bond-breaking step CH3CH2OH* → CH3CHOH* + H* on chlorine-precovered molybdenum (110), 8.9 Cl nm⁻², surface cell area 1.12 nm² / harmonic transition-state theory on RPBE//rev-vdW-DF2 (remark: the layer rearranges into a higher form than its reference, and a lower one may exist; only an estimate, as no saddle converged) / log10 of the reaction probability per collision from the gas (300 °C, if the layer doesn't block it) -28.4
reaction Ru(chd)(CO)3* → Ru(chd)(CO)2* + CO* on Ru(10-15) precovered with 1.2 chd per nm², 1.69 nm² cell, chd: 1,3-cyclohexadiene / harmonic transition-state theory on r2SCAN+rVV10//rev-vdW-DF2 (remark: the same calculation in rev-vdW-DF2 missed its lab check on clean surfaces' barriers; may be too fast, as any rise to the separated fragments isn't counted) / log10 of the reaction probability per collision from the gas (300 °C, if the layer doesn't block it) 0.0